According to ωB97M-V//PBE0-D3(BJ), the gas-phase reaction PMe2(NiPr2) → PMe2 + NiPr2 (remark: not checked against measurements) has a bond dissociation enthalpy (BDE) at 298 K of 291.4 kJ/mol, a reaction free energy at 298 K and 1 bar of 231 kJ/mol, a reaction free energy at 500 K and 1 bar of 189 kJ/mol and a reaction free energy at 700 K and 1 bar of 148 kJ/mol. According to CCSD(T)//PBE0-D3(BJ), the gas-phase reaction ReCp(CO)2(PF3) → ReCp(CO)(PF3) + CO (remark: not checked against measurements) has a bond dissociation enthalpy (BDE) at 298 K of 282.6 kJ/mol.